Computed values

Task: estimate the rev-vdW-DF2 result for the reaction Rh(EtCp)(cod)* → Rh(cyclo[C(CHCH3)CHCHCHCH])(cod)* + H* on Rh(111) precovered with 5.7 NH per nm² (1.57 nm² cell, cod: 1,5-cyclooctadiene) (remark: this method missed its lab check on clean surfaces' barriers; any barrier to entering the layer is left out).
Answer: energy of the transition state relative to the gas-phase reactant 0.20 eV

Q: What does rev-vdW-DF2 give for the band of the C-O stretch of CO bonded to Ru (the lower in wavenumber of 2 such; one mode per cell) at the reacting site after the step Ru(dmbd)(CO)3 → Ru(dmbd)(CO)2* + CO (dmbd = 2,3-dimethylbutadiene) on NH2/NH-terminated β-Si3N4(0001) (6.0 NH2 nm⁻², 6.0 NH nm⁻²) (1.5 nm² surface cell) (remark: not checked against measurements; the product may have lower forms)?
A: The infrared intensity (per cell, field normal to the surface) is 0.0 km/mol.